Calculated properties

ωB97X-D3(BJ) gives the gas-phase protolysis Sc(Me-amd)Cp2 + HCl → ScCp2Cl + HMe-amd (HMe-amd: N,N'-dimethylacetamidine, Me-amd: N,N'-dimethylacetamidinate) a length of the first reactant's scandium–nitrogen bond undergoing reaction of 2.18 Å, a Mayer's bond order for the reacting scandium-nitrogen bond in the first-listed reactant of 1.16, a Hirshfeld stockholder charge of the first reactant's scandium atom of 0.42 e, a length of the reacting H–Cl bond in the second reactant of 1.28 Å and a MBO of the reacting H–Cl bond in reactant 2 of 0.99. HSE06 on r2SCAN+rVV10 geometries predicts that Si-doped layered hexagonal AlN with charge-compensating cation vacancies (Si on 6.25%, vacancies on 2.08% of cation sites), layers held flat (in-plane lattice fixed to that of wurtzite (0001) at -2% biaxial strain, one Al44Si3N48 special quasirandom structure) (remark: not checked against measurements) has a relative energy (wurtzite film = 0) of 553.1 meV per formula unit. optB88-vdW//rev-vdW-DF2 gives CH3CH2OH(ads) → CH2CH2OH(ads) + H(ads) on Ir(111) at a CH2CHCH2 precoverage of 2.9 nm⁻² (A = 1.03 nm²) (remark: not checked against measurements) a ΔE of reaction with adsorbates at infinite separation of 0.08 eV. r2SCAN+rVV10//rev-vdW-DF2 predicts that the SiCH3* → CH3* + Si* step on the Si-terminated Mo5Si3(110) slab (remark: not checked against measurements) has a ΔE of reaction with adsorbates at infinite separation of 0.59 eV. rev-vdW-DF2 with HSE06 band edges gives Mn at an interstitial site (Mn_{i}) in alpha-tin monoxide (P4/nmm, #129) (using elemental reference phases for the atomic chemical potentials) (remark: an unsure finite-size correction; a lower state may be missing; not checked against measurements) a defect formation energy at mid-gap of 2.07 eV and a defect charge state q (E_F at midgap) of 1 e. DFT (LDA) predicts that antipolar orthorhombic Pbca ZrO2 (on a (011) polar-phase template at 0% epitaxial strain, each phase in its own minimum-energy orientation) (remark: not checked against measurements) has a shortest pseudocubic lattice parameter of 4.990 Å, a middle pseudocubic lattice parameter of 5.034 Å and a longest pseudocubic lattice constant of 5.213 Å. ωB97X-D3(BJ) gives the gas-phase protonolysis TS for Ta(CH3O)(CH3)3Cl + CH3OH → Ta(CH3O)2(CH3)3 + HCl (on the singlet potential energy surface) an imag. freq. (abs. value) of 538 1/cm and a q_Hirshfeld (first reactant fragment) of -0.07 e. r2SCAN with HSE06 band edges predicts that Se on Si's site in diamond cubic Si (Fd-3m) (remark: unreliable, as a larger cell changes the relaxation energy greatly) has a lattice reorganization energy λ (e⁻ capture, initial q = +2) of 0.09 eV.